Simulation summary

At the r2SCAN meta-GGA level, the thallium copper manganese sulfide TlCuMnS3 (P21/m, #11) shows a mean Bader basin volume (Tl) of 29.0 Å³, a mean Bader basin volume (Cu) of 11.5 Å³, a mean Bader basin volume (Mn) of 9.6 Å³ and a mean Bader basin volume (S) of 24.0 Å³. According to r2SCAN meta-GGA, Na2LiB5P2O14 (P21/m, #11) has a mean Bader basin volume (Na) of 8.9 Å³, a mean Bader basin volume (Li) of 3.2 Å³, a mean Bader basin volume (B) of 1.4 Å³, a mean Bader basin volume (P) of 2.8 Å³ and a mean Bader basin volume (O) of 16.4 Å³.